{"compound": "α-cristobalite SiO2(101) with 4.9 single silanols per nm²", "system": "reaction O-ZnCl* + H2O → O-Zn(OH)* + HCl (co-reactant's ligand exchange; following O-H* + ZnCl2 → O-ZnCl* + HCl; the grafted Zn is bonded to one O and one OH of the surface), 1.63 nm² cell", "method": "r2SCAN+rVV10", "TS bond length of the new Zn-O bond [Å]": 1.84, "TS bond length of the new H-O bond [Å]": 1.15, "TS bond length of the new H-Cl bond [Å]": 1.50, "transition-state O-H bond length, shorter of the two bonds broken [Å]": 1.26, "interatomic O-H distance at the TS for the longer of two bonds that break [Å]": 1.26, "saddle-point distance R(Zn···Cl) of the bond broken in the reaction [Å]": 3.66}